DFT results

compound & space group & theory & remark & mixing enthalpy with respect to Pmn21 Al$_{2}$PAs and Pmn21 Al$_{2}$SbAs [meV per atom] \\
\hline
ordered AlSb$_{0.25}$P$_{0.25}$As$_{0.5}$ & Pm & DFT (r2SCAN) & doubtful: it includes the strain energy of another functional's geometry & 20.58 \\